DFT results

crystal  space group  theory  min. optical phonon freq. at Γ (imag. as negative) [1/cm]
TiZr$_{2}$HfSe$_{8}$  I$\bar{4}$2m, tetragonal  MACE-MPA-0 (machine-learned potential)  14.10